DFT results

LAK run on Ru2Si in Pnma (remark: not checked against measurements) finished: SF, summed over both spins = 24.6 Å⁻², ⟨vF⟩ = 3.42 ×10⁵ m/s, electronic density of states at the Fermi energy, N(EF) = 0.723 states/(eV atom)
TASK run on CsCl-type MgRh in Pm-3m (remark: not checked against measurements) finished: SF, summed over both spins = 39.6 Å⁻², ⟨vF⟩ = 8.89 ×10⁵ m/s, electronic density of states at the Fermi energy, N(EF) = 0.415 states/(eV atom)